Computed values

[r²SCAN with semicore states] In-Ga-Zn oxide (amorphous, 2:2:1 metal atomic ratio), O atom (bonded to 2 Ga and 1 Zn at 1.83 to 1.94 Å), pristine, quenched model 2 (remark: such values missed their lab check; a learned potential made the glass): C_Q(¹⁷O) = 5.07 MHz
[HSE06 on r²SCAN geometries] In-Ga-Zn oxide (amorphous, 5:1:6 metal atomic ratio), O atom (bonded to 4 In at 2.07 to 2.54 Å), pristine, quenched model 1 (remark: such values missed their lab check; a learned potential made the glass): C_Q(¹⁷O) = 3.89 MHz
[HSE06 on r²SCAN geometries] In-Ga-Zn oxide (amorphous, 4:2:3 metal atomic ratio), O atom (of a hydroxyl; neighbours Zn at 2.12 Å (which has 4 O), In at 2.22 Å (6 O), In at 2.38 Å (4 O); H at 0.975 Å; 0.98 Å from the defect) at interstitial H (charge -1; as a hydroxyl; nearest metals Zn at 2.7 Å, Ga at 2.7 Å, Zn at 2.7 Å, In at 2.8 Å and In at 3.0 Å) (remark: such values missed their lab check; a learned potential made the glass; metals trap two of the electrons, and in HSE06 such forms are almost never as stable as charge +1; includes a lasting rearrangement of the glass): C_Q(¹⁷O) = -5.57 MHz, ηQ = 0.62
[LAK on r²SCAN geometries] amorphous InGaZnO4 of low density (4.75 g/cm³), O atom (bonded to 1 In and 3 Zn; to 1 In and 2 Zn without the defect; 3.93 Å from the defect) at an O vacancy (charge +2; the missing O was bonded to 1 In, 1 Ga and 2 Zn; nearest metals Zn at 2.0 Å, Ga at 2.1 Å, Zn at 2.1 Å, In at 2.9 Å and Zn at 3.1 Å) (remark: such values missed their lab check; a learned potential made the glass): C_Q(¹⁷O) = -2.76 MHz
[r2SCAN meta-GGA] In-Ga-Zn oxide (amorphous, 1:2:1 metal atomic ratio), O atom (bonded to 1 In and 2 Ga; 3.51 Å from the defect) at an O vacancy holding one H (charge -1; as H on metal; the missing O was bonded to 3 In and 1 Ga; nearest metals Ga at 2.3 Å, In at 2.3 Å, In at 2.4 Å, In at 2.5 Å and Zn at 3.1 Å) (remark: such values missed their lab check; a learned potential made the glass; it may ionize in a larger cell; metals trap two of the electrons, and in HSE06 such forms are almost never as stable as charge +1; includes a lasting rearrangement of the glass): C_Q(¹⁷O) = 4.32 MHz, ηQ = 0.89
[HSE06 on r²SCAN geometries] amorphous In-Ga-Zn oxide (In:Ga:Zn = 1:3:6), O atom (bonded to 1 Ga and 2 Zn at 1.80 to 1.96 Å), defect-free, quenched sample 3 (remark: such values missed their lab check; a learned potential made the glass): C_Q(¹⁷O) = 4.32 MHz
[LAK on r²SCAN geometries] non-crystalline In-Ga oxide of metal composition In:Ga = 1:2, O atom (bonded to 1 In and 2 Ga; 3.14 Å from the defect) at an O vacancy (charge 0; the missing O was bonded to 4 Ga; nearest metals Ga at 1.8 Å, Ga at 2.1 Å, Ga at 2.3 Å, Ga at 2.3 Å and Ga at 3.2 Å) (remark: such values missed their lab check; a learned potential made the glass): C_Q(¹⁷O) = 3.96 MHz
[LAK on r²SCAN geometries] In-Ga-Zn oxide (amorphous, 2:1:3 metal atomic ratio), O atom (bonded to 2 In and 2 Zn; 3.06 Å from the defect) at interstitial H (charge -1; as a hydroxyl; nearest metals Zn at 2.4 Å, Zn at 2.5 Å, In at 2.6 Å, In at 2.6 Å and In at 2.7 Å) (remark: such values missed their lab check; a learned potential made the glass; metals trap two of the electrons, and in HSE06 such forms are almost never as stable as charge +1; includes a lasting rearrangement of the glass): C_Q(¹⁷O) = -0.72 MHz
[LAK on r²SCAN geometries] non-crystalline Ga-Zn oxide of metal composition Ga:Zn = 1:5, O atom (bonded to 1 Ga and 2 Zn; 2.49 Å from the defect) at an O vacancy holding one H (charge -1; as H on metal; the missing O was bonded to 1 Ga and 3 Zn; nearest metals Zn at 1.4 Å, Zn at 1.9 Å, Zn at 2.0 Å, Ga at 2.3 Å and Zn at 3.3 Å) (remark: such values missed their lab check; a learned potential made the glass; it may ionize in a larger cell; metals trap two of the electrons, and in HSE06 such forms are almost never as stable as charge +1): C_Q(¹⁷O) = 3.17 MHz
[r2SCAN meta-GGA] non-crystalline In-Zn oxide of metal composition In:Zn = 1:3, O atom (bonded to 1 In and 3 Zn; 3.89 Å from the defect) at an O vacancy holding one H (charge +1; as H on metal; the missing O was bonded to 1 In and 3 Zn; nearest metals Zn at 1.7 Å, In at 2.1 Å, Zn at 2.2 Å, Zn at 2.5 Å and Zn at 3.1 Å) (remark: such values missed their lab check; a learned potential made the glass): C_Q(¹⁷O) = 2.59 MHz, ηQ = 0.28
[r2SCAN meta-GGA] In-Ga-Zn oxide (amorphous, 2:3:1 metal atomic ratio), O atom (bonded to 1 In and 2 Ga; 2.62 Å from the defect) at an O vacancy holding one H (charge +1; as H on metal; the missing O was bonded to 1 In and 2 Ga; nearest metals Ga at 1.7 Å, In at 2.0 Å, Ga at 2.8 Å, Ga at 2.9 Å and Ga at 3.3 Å) (remark: such values missed their lab check; a learned potential made the glass): C_Q(¹⁷O) = 5.40 MHz, ηQ = 0.48
[LAK on r²SCAN geometries] non-crystalline In-Zn oxide of metal composition In:Zn = 1:1, O atom (bonded to 3 In and 1 Zn; 3.60 Å from the defect) at an O vacancy holding one H (charge -1; as H on metal; the missing O was bonded to 4 In; nearest metals In at 1.9 Å, In at 2.1 Å, In at 2.3 Å, In at 2.6 Å and Zn at 3.1 Å) (remark: such values missed their lab check; a learned potential made the glass; it may ionize in a larger cell; metals trap two of the electrons, and in HSE06 such forms are almost never as stable as charge +1): C_Q(¹⁷O) = 2.26 MHz
[r2SCAN meta-GGA] In-Ga-Zn oxide (amorphous, 4:1:1 metal atomic ratio), O atom (bonded to 3 In; 2.56 Å from the defect) at interstitial H (charge +1; as a hydroxyl; nearest metals In at 2.7 Å, In at 2.7 Å, In at 2.8 Å, In at 3.0 Å and In at 3.1 Å) (remark: such values missed their lab check; a learned potential made the glass; the structure isn't a minimum in HSE06; includes a lasting rearrangement of the glass): C_Q(¹⁷O) = 4.89 MHz, ηQ = 0.51
[HSE06 on r²SCAN geometries] amorphous In-Ga-Zn oxide (In:Ga:Zn = 5:1:3), O atom (bonded to 1 In, 1 Ga and 1 Zn; 2.48 Å from the defect) at interstitial H (charge -1; as H on metal; nearest metals In at 1.9 Å, In at 2.1 Å, Ga at 2.2 Å, Zn at 3.0 Å and Zn at 3.1 Å) (remark: such values missed their lab check; a learned potential made the glass; usually not the lowest form at this charge): C_Q(¹⁷O) = 4.54 MHz
[r²SCAN with semicore states] In-Ga-Zn oxide (amorphous, 3:1:2 metal atomic ratio), O atom (bonded to 2 In and 2 Zn at 2.00 to 2.21 Å), pristine, quenched model 5 (remark: such values missed their lab check; a learned potential made the glass): C_Q(¹⁷O) = 2.35 MHz
[HSE06 on r²SCAN geometries] non-crystalline Ga-Zn oxide of metal composition Ga:Zn = 1:2, O atom (bonded to 2 Ga and 2 Zn; to 2 Ga and 1 Zn without the defect; 2.66 Å from the defect) at an O vacancy holding two H (charge 0; as two H on metals; the missing O was bonded to 2 Ga and 1 Zn; nearest metals Ga at 1.8 Å, Zn at 2.0 Å, Zn at 2.5 Å, Zn at 2.6 Å and Zn at 3.5 Å) (remark: such values missed their lab check; a learned potential made the glass; includes a lasting rearrangement of the glass): C_Q(¹⁷O) = 3.87 MHz
[r2SCAN meta-GGA] amorphous In-Ga-Zn oxide (In:Ga:Zn = 1:1:4), O atom (bonded to 1 In, 1 Ga and 1 Zn; 2.81 Å from the defect) at an O vacancy holding one H (charge -1; as H on metal; the missing O was bonded to 2 Ga and 1 Zn; nearest metals Ga at 1.8 Å, Zn at 1.9 Å, Ga at 2.7 Å, Ga at 3.1 Å and Ga at 3.4 Å) (remark: such values missed their lab check; a learned potential made the glass; it may ionize in a larger cell; metals trap two of the electrons, and in HSE06 such forms are almost never as stable as charge +1): C_Q(¹⁷O) = -3.04 MHz, ηQ = 0.54
[r2SCAN meta-GGA] In2O3 (amorphous), O atom (bonded to 4 In; 2.98 Å from the defect) (the lower in coupling of 2 such) at an O vacancy holding one H (charge +1; as H on metal; the missing O was bonded to 3 In; nearest metals In at 2.3 Å, In at 2.7 Å, In at 2.8 Å, In at 2.8 Å and In at 3.6 Å) (remark: such values missed their lab check; a learned potential made the glass): C_Q(¹⁷O) = 2.32 MHz, ηQ = 0.50
[r2SCAN meta-GGA] In-Ga-Zn oxide (amorphous, 2:1:1 metal atomic ratio), O atom (bonded to 2 In, 1 Ga and 1 Zn; 3.86 Å from the defect) at interstitial H (charge -1; as a hydroxyl; nearest metals In at 2.6 Å, In at 2.7 Å, Zn at 2.8 Å, Ga at 2.8 Å and Zn at 3.2 Å) (remark: such values missed their lab check; a learned potential made the glass; it may ionize in a larger cell; metals trap two of the electrons, and in HSE06 such forms are almost never as stable as charge +1; the sign means little, as η is near 1): C_Q(¹⁷O) = -2.29 MHz, ηQ = 0.91
[LAK on r²SCAN geometries] In-Ga-Zn oxide (amorphous, 1:3:2 metal atomic ratio), O atom (bonded to 1 In, 1 Ga and 2 Zn; 3.64 Å from the defect) at interstitial H (charge -1; as H on metal; nearest metals Zn at 1.6 Å, Ga at 1.8 Å, Zn at 2.8 Å, Zn at 2.9 Å and Ga at 2.9 Å) (remark: such values missed their lab check; a learned potential made the glass; usually not the lowest form at this charge): C_Q(¹⁷O) = -3.79 MHz
[r2SCAN meta-GGA] In-Ga-Zn oxide (amorphous, 3:1:1 metal atomic ratio), O atom (bonded to 1 In, 1 Ga and 1 Zn at 1.79 to 2.11 Å), pristine, quenched model 4 (remark: such values missed their lab check; a learned potential made the glass): C_Q(¹⁷O) = 5.62 MHz, ηQ = 0.15